First-principles data

Q: What does r2SCAN give for an O atom (bonded to 1 In, 1 Ga and 2 Zn; 2.98 Å from the defect) at an O vacancy (charge 0; the missing O was bonded to 1 In and 2 Ga; nearest metals Ga at 1.5 Å, Ga at 1.7 Å, In at 2.4 Å, In at 3.2 Å and Ga at 3.6 Å) in amorphous InGaZnO4 (cooled at 3 K/ps) (remark: such values missed their lab check; a learned potential made the glass)?
A: The ¹⁷O quadrupole coupling C_Q (eQV_zz/h) is 3.21 MHz and the η (EFG) is 0.83.

Task: estimate the HSE06 on r2SCAN geometries result for an O atom (bonded to 3 In; 3.80 Å from the defect) at interstitial H (charge +1; as a hydroxyl; nearest metals In at 2.5 Å, In at 2.6 Å, In at 2.8 Å, In at 2.9 Å and In at 2.9 Å) in amorphous In-Ga-Zn oxide (In:Ga:Zn = 10:1:1) (remark: such values missed their lab check; a learned potential made the glass; the structure isn't a minimum in HSE06; includes a lasting rearrangement of the glass).
Answer: ¹⁷O quadrupole coupling C_Q (eQV_zz/h) -4.08 MHz

Q: What does HSE06 on r2SCAN geometries give for an O atom (bonded to 2 In and 1 Ga at 1.92 to 2.12 Å) in amorphous In-Ga-Zn oxide (In:Ga:Zn = 2:2:1) (defect-free, quenched sample 4) (remark: such values missed their lab check; a learned potential made the glass)?
A: The ¹⁷O quadrupole coupling C_Q (eQV_zz/h) is 3.74 MHz.

Q: What does HSE06 on r2SCAN geometries give for an O atom (bonded to 2 In and 1 Ga; 3.37 Å from the defect) at interstitial H (charge +1; as a hydroxyl; nearest metals Zn at 2.5 Å, In at 2.7 Å, Zn at 2.8 Å, Ga at 3.0 Å and Zn at 3.0 Å) in amorphous phase of In-Ga-Zn-O with 1:3:2 cation stoichiometry (remark: such values missed their lab check; a learned potential made the glass)?
A: The ¹⁷O quadrupole coupling C_Q (eQV_zz/h) is 5.65 MHz.

Q: What does HSE06 on r2SCAN geometries give for an O atom (bonded to 3 Ga at 1.84 to 1.98 Å) in amorphous In-Ga-Zn oxide (In:Ga:Zn = 1:4:1) (defect-free, quenched sample 1) (remark: such values missed their lab check; a learned potential made the glass)?
A: The ¹⁷O quadrupole coupling C_Q (eQV_zz/h) is 6.39 MHz.

Q: What does LAK on r2SCAN geometries give for an O atom (bonded to 2 In and 1 Ga; to 2 In and 2 Ga without the defect; 2.33 Å from the defect) at an O vacancy holding one H (charge +1; as H on metal; the missing O was bonded to 1 In and 2 Ga; nearest metals Ga at 1.9 Å, Ga at 2.0 Å, In at 2.3 Å, In at 3.3 Å and Ga at 3.5 Å) in amorphous InGaO_x (In/Ga = 1/2) (remark: such values missed their lab check; a learned potential made the glass)?
A: The ¹⁷O quadrupole coupling C_Q (eQV_zz/h) is 5.31 MHz.

Q: What does r2SCAN with semicore states give for an O atom (bonded to 4 In at 2.11 to 2.27 Å) in amorphous phase of In-Ga-Zn-O with 5:1:3 cation stoichiometry (melt-quench model no. 2, without defects) (remark: such values missed their lab check; a learned potential made the glass)?
A: The ¹⁷O quadrupole coupling C_Q (eQV_zz/h) is 0.85 MHz.

Q: What does HSE06 on r2SCAN geometries give for an O atom (bonded to 4 Zn; 2.98 Å from the defect) at an O vacancy holding one H (charge +1; as H on metal; the missing O was bonded to 4 Zn; nearest metals Zn at 1.8 Å, Zn at 1.9 Å, Zn at 1.9 Å, Zn at 2.7 Å and Ga at 3.8 Å) in amorphous GaZnO_x (Ga/Zn = 1/5) (remark: such values missed their lab check; a learned potential made the glass)?
A: The ¹⁷O quadrupole coupling C_Q (eQV_zz/h) is -2.09 MHz.